1. CdGa2SnAs4 in I-42m: r²SCAN lowest optical phonon at the zone centre (negative if imaginary) 59.94 cm⁻¹, mean lattice thermal conductivity at 300 K 11.85 W/(m K), lattice thermal conductivity across the c axis at 300 K 12.02 W/(m K), lattice thermal conductivity along the c axis at 300 K 11.50 W/(m K), mean lattice thermal conductivity at 300 K with a single isotope of each element 12.09 W/(m K)
2. CdPbSe2 in Pmc21: HSE computed band gap 2.0 eV
3. cubic MgRuPdIn in No. 216, -2.4% equibiaxial strain in (111), other strain components zero: HSE computed band gap 0.0 eV
4. trigonal Sc<sub>2</sub>Cu<sub>3</sub>Zn in No. 164: PET-OMat-S (machine-learned potential) lowest optical phonon at the zone centre (negative if imaginary) 77.24 cm⁻¹
5. orthorhombic InAu<sub>2</sub>Bi in No. 59: SevenNet-0 (machine-learned potential) (remark: doubtful: it relaxed to a cell whose proportions differ from the given one's by over 8%) formation energy -0.1 eV per atom
6. rhombohedral In<sub>2</sub>NP in No. 160: HSE03 density of states within about 0.2 eV of the Fermi level 0.081 states/eV per atom
7. trigonal InAlBP₃ in P3m1, No. 156, same cell size and shape as InAlBAs₃: HSE computed smallest direct gap 0.691 eV
8. tetragonal Li<sub>4</sub>BaN<sub>2</sub> in No. 141: vdW-DF2 formation energy -0.6 eV per atom
9. cubic LuIrCoIn in No. 216: GGA-PBEsol (remark: without LO-TO splitting) highest zone-center phonon frequency 178 cm⁻¹
10. monoclinic La<sub>6</sub>AsPSe<sub>4</sub> in No. 12: GGA-PBEsol (remark: without LO-TO splitting) highest zone-center phonon frequency 252 cm⁻¹
11. rhombohedral Mg<sub>2</sub>Zn<sub>3</sub>Se<sub>4</sub>Te in No. 160: M06-SX computed smallest direct gap 1.655 eV
12. Ir2SeSF2 in Pm: optB88-vdW energy of mixing from IrSF and IrSeF in the R3m structure -1.035 meV/atom
13. orthorhombic HfNb<sub>2</sub>WN<sub>4</sub> in No. 25: GGA-PBEsol (remark: without LO-TO splitting) highest zone-center phonon frequency 649 cm⁻¹
14. tetragonal Mn<sub>2</sub>P in No. 140, sheared by +2.4% between the [001] and [110] axes: HSE density of states within about 0.2 eV of the Fermi level 0.559 states/eV per atom, energy relative to the unstrained cell -1.493 meV/atom, shear stress 2.916 GPa
15. cubic V<sub>6</sub>NiPt in No. 200: HSE lowest optical phonon at the zone centre (negative if imaginary) 104.6 cm⁻¹
16. monoclinic YScSeS in No. 8: HISS volume 21 Å³ per atom